Task: estimate the r2SCAN meta-GGA result for orthorhombic Mg2ScPN4 (space group Pmn21) (remark: signs depend on the cell's orientation).
Answer: piezoelectric strain coefficient (d15) -2.9 pC/N, piezoelectric strain coefficient (d24) -4.8 pC/N, piezoelectric strain coefficient (d31) -8.8 pC/N, piezoelectric strain coefficient (d32) -4.3 pC/N and piezoelectric strain coefficient (d33) 16.9 pC/N

Q: What does r2SCAN+U and HSE06 give for monoclinic Ca4MgNi3Si8O24 (space group C2) (remark: signs depend on the cell's orientation)?
A: The piezoelectric strain coefficient (d34) is 0.2 pC/N and the piezoelectric strain coefficient (d36) is 0.0 pC/N.

Q: What does r2SCAN meta-GGA give for monoclinic CsSi(P2O7)F (space group P21) (remark: signs depend on the cell's orientation)?
A: The piezoelectric strain coefficient (d34) is -15.4 pC/N and the piezoelectric strain coefficient (d36) is -0.5 pC/N.

Task: estimate the r2SCAN meta-GGA result for monoclinic P2Te2O9 (space group Cc) (remark: signs depend on the cell's orientation).
Answer: piezoelectric strain coefficient (d11) -0.7 pC/N, piezoelectric strain coefficient (d12) 1.7 pC/N, piezoelectric strain coefficient (d13) 3.0 pC/N, piezoelectric strain coefficient (d15) 0.8 pC/N, piezoelectric strain coefficient (d24) -1.7 pC/N and piezoelectric strain coefficient (d26) -1.9 pC/N

Task: estimate the r2SCAN+rVV10 and r2SCAN result for rhombohedral Cu3NbTe3S (space group R3m) (remark: signs depend on the cell's orientation).
Answer: piezoelectric strain coefficient (d15) 3.7 pC/N, piezoelectric strain coefficient (d22) 0.9 pC/N, piezoelectric strain coefficient (d31) 0.9 pC/N and piezoelectric strain coefficient (d33) -3.7 pC/N

Q: What does r2SCAN+U and HSE06 give for orthorhombic Li3MnO4 (space group Pmn21) (remark: signs depend on the cell's orientation)?
A: The piezoelectric strain coefficient (d15) is 5.1 pC/N, the piezoelectric strain coefficient (d24) is 5.9 pC/N, the piezoelectric strain coefficient (d31) is 5.9 pC/N, the piezoelectric strain coefficient (d32) is 4.8 pC/N and the piezoelectric strain coefficient (d33) is -12.1 pC/N.

Q: What does r2SCAN meta-GGA give for rhombohedral Ta3Sb(PO4)6 (space group R3) (remark: signs depend on the cell's orientation)?
A: The piezoelectric strain coefficient (d11) is -4.5 pC/N, the piezoelectric strain coefficient (d14) is -3.0 pC/N, the piezoelectric strain coefficient (d15) is 3.2 pC/N, the piezoelectric strain coefficient (d22) is -6.9 pC/N, the piezoelectric strain coefficient (d31) is -1.8 pC/N and the piezoelectric strain coefficient (d33) is 2.8 pC/N.

Q: What does r2SCAN+U and HSE06 give for BiCrAsO6 (space group C2) (remark: signs depend on the cell's orientation)?
A: The piezoelectric strain coefficient (d34) is 50.8 pC/N and the piezoelectric strain coefficient (d36) is 41.4 pC/N.

Task: estimate the r2SCAN+U and HSE06 result for rhombohedral MnTi3V2(PO4)6 (space group R3) (remark: signs depend on the cell's orientation).
Answer: piezoelectric strain coefficient (d11) 0.7 pC/N, piezoelectric strain coefficient (d14) -0.2 pC/N, piezoelectric strain coefficient (d15) -2.0 pC/N, piezoelectric strain coefficient (d22) -0.2 pC/N, piezoelectric strain coefficient (d31) 0.5 pC/N and piezoelectric strain coefficient (d33) -4.4 pC/N

Task: estimate the r2SCAN+rVV10 and r2SCAN result for InGaTe3 (space group Cc) (remark: signs depend on the cell's orientation).
Answer: piezoelectric strain coefficient (d31) -1.9 pC/N, piezoelectric strain coefficient (d32) -1.1 pC/N, piezoelectric strain coefficient (d33) 0.9 pC/N and piezoelectric strain coefficient (d35) 1.7 pC/N

Q: What does r2SCAN meta-GGA give for tetragonal ZnGaAlS4 (space group I-4) (remark: signs depend on the cell's orientation)?
A: The piezoelectric strain coefficient (d14) is 2.8 pC/N, the piezoelectric strain coefficient (d15) is 0.1 pC/N, the piezoelectric strain coefficient (d31) is 0.0 pC/N and the piezoelectric strain coefficient (d36) is 3.8 pC/N.

Q: What does r2SCAN meta-GGA give for Zr2FeNiSb2 (space group R3m) (remark: signs depend on the cell's orientation)?
A: The piezoelectric strain coefficient (d15) is 3.1 pC/N, the piezoelectric strain coefficient (d22) is 3.2 pC/N, the piezoelectric strain coefficient (d31) is 1.1 pC/N and the piezoelectric strain coefficient (d33) is -1.2 pC/N.